First-principles data

* SnSiO4 [F-43m]: rigid-ion Morse (force field) mixing energy relative to SiO2 and SnO2 in the Fd-3m structure 13.65 meV/atom
* Sn3SiO8 [P-4m2]: PBEsol+D3(BJ) (remark: doubtful: it includes the strain energy of another functional's geometry) mixing energy relative to SiO2 and SnO2 in the Fd-3m structure 22.48 meV/atom
* SnSi3O8 [P-4m2]: GGA-PBEsol (remark: doubtful: the cell and its end members may not have kept one structure) mixing energy relative to SiO2 and SnO2 in the Fd-3m structure 31.12 meV/atom